crystal  symmetry  system  observed  functional  remark  result
MoB3  R-3m  +2.4% biaxial strain in the (0001) plane, other dimensions held  -  PBEsol  without LO-TO splitting  ω_max(Γ) 868 cm⁻¹
Ag2TeBr6  R-3, rhombohedral  -  -  rVV10  doubtful  reciprocal of the direction-averaged inverse hole effective mass 0.981 m0
ordered PbSnS0.5Se1.5  Pmm2, orthorhombic  +0.75% uniaxial strain along [010]  -  PET-OMat-S (machine-learned potential)  -  volume 28.5 Å3/atom
TiPtS2Se2  P3m1, trigonal  -1% uniaxial strain along [1-100]  -  LDA  -  DOS near EF (about ±0.2 eV) 0.212 states/eV per atom
Rb2GeF2Cl4  I4/mmm, tetragonal  -  -  r2SCAN+D3(BJ)-ATM  -  average electron effective mass 0.68 m0
BaTiNb2O8  P-3m1, trigonal  -3% uniaxial strain along [11-20]  -  PBEsol  without LO-TO splitting  ω_max(Γ) 959 cm⁻¹
CPb3  P3m1, trigonal  -  -  HISS  -  calculated band gap 0.00 eV
KNa2PO4  I-42m, tetragonal  on the lattice of KNa2AsO4  -  r²SCAN  -  calculated direct band gap 4.853 eV
4H-ZnS  -  -  band gap = 3.85 eV (4H)  HSE12s  -  calculated direct band gap 3.605 eV
NiMoO3  R-3, rhombohedral  -1% biaxial strain in the (0001) plane  -  r²SCAN  -  DOS near EF (about ±0.2 eV) 0.283 states/eV per atom; spin polarisation near the Fermi level 79.14 %; maximum local spin moment 1.479 Bohr magnetons; E_strain 2.050 meV per atom; direction-averaged in-plane stress σip (positive for tension) -3.333 GPa
Ga2S2Te  I41md, tetragonal  +3% uniaxial strain along [100]  -  HSE03  -  calculated band gap 2.77 eV
TaNi6Sn  P4/mmm  -  -  EV93  -  DOS near EF (about ±0.2 eV) 0.571 states/eV per atom
W2Ru3Al  P4/mmm, tetragonal  on the lattice of Ti2Ru3Al  -  optB88-vdW  -  DOS near EF (about ±0.2 eV) 1.055 states/eV per atom
Ba2LaRuO6  P-1, triclinic  +1% biaxial strain in the (100) plane, other dimensions held  -  TASK  not the ground state  calculated band gap 1.33 eV
SrIrRhB2  I-4m2, tetragonal  -  -  MACE-MPA-0 (machine-learned potential)  -  shear modulus (VRH average) 47.52 GPa; Hill Young's modulus EH 122.4 GPa; elastic stiffness coefficient c11 236.1 GPa; elastic stiffness coefficient c12 60.96 GPa; elastic stiffness coefficient c13 42.61 GPa; elastic stiffness coefficient c33 135.3 GPa
β-As2Te3  -  -  -  rVV10  -  wavenumber of the lowest-lying optical phonon at the Brillouin zone centre (negative if imaginary) -45.14 cm⁻¹
Cs2Al2Sb2S  C2/m, monoclinic  -  -  r²SCAN  -  density 4.121 g/cm^3; avg. NN distance rNN 2.757 Å; unit-cell edge length a 13.85 Å; lattice constant b 4.381 Å; lattice parameter c 9.128 Å; β (conventional cell) 120.0 degrees
SrCuPtSn2  I-4m2  -  -  HSE06  -  DOS near EF (about ±0.2 eV) 0.385 states/eV per atom
Zn2Ag2Al  I4/mmm, tetragonal  -  -  r²SCAN  -  DOS near EF (about ±0.2 eV) 0.272 states/eV per atom; direction-averaged Drude plasma frequency 8.655 eV; unscreened plasma energy in the basal plane 9.076 eV; ωp ∥ c 7.745 eV; direction-averaged resistivity scaling figure of merit (ρ0λ) 8.905 10⁻¹⁶ Ω m²; bulk resistivity × MFP, basal plane 8.091 10⁻¹⁶ Ω m²
CsNa2Au3  P4/mmm, tetragonal  -  -  PET-OMat-S (machine-learned potential)  -  wavenumber of the lowest-lying optical phonon at the Brillouin zone centre (negative if imaginary) 30.99 cm⁻¹
V4InC2Sb  P-6m2, hexagonal  -  -  r²SCAN  -  volume 13.5 Å3/atom
Ti3Rh5  P4/mmm, tetragonal  -  -  r²SCAN  -  formation enthalpy -0.70 eV atom⁻¹
ScRuNiAl  F-43m  -  -  r²SCAN  -  wavenumber of the lowest-lying optical phonon at the Brillouin zone centre (negative if imaginary) 199.2 cm⁻¹
YInI4  C2/m, monoclinic  -  -  r2SCAN+rVV10  -  calculated band gap 1.31 eV